Calculated properties

Calculations on a (010)-oriented surface of CsDyMgSe₃ [Cmcm] with r²SCAN+rVV10 (remark: 4f levels left out) yield an ionization energy of 3.58 eV.
With r2SCAN, we obtain for a (112)-oriented surface of CrVO4-type TiSiO₄ an ionization energy of 7.36 eV.
Calculations on a (010)-oriented surface of KTa₃O₈ [Cmcm] with r²SCAN+rVV10 yield an ionization energy of 6.08 eV.
With r2SCAN, we obtain for a (201)-oriented surface of NaAgGa₂O₄ [P2₁] an ionization energy of 5.35 eV.
Calculations on the (110) surface of Ni(NO3)2 [P21/c] with r²SCAN+U+rVV10 yield an ionization energy of 7.93 eV.
Calculations on a (010)-oriented surface of NaMgZnAlTe₄ [Pc] with r2SCAN yield an ionization energy of 5.39 eV.
Calculations on a (110)-oriented surface of TaVO₅ [C2/c] with r²SCAN+U+rVV10 yield an ionization energy of 9.08 eV.
With r²SCAN+rVV10, we obtain for the (110) surface of ZnV2O6 [P42/mnm] an ionization energy of 7.51 eV.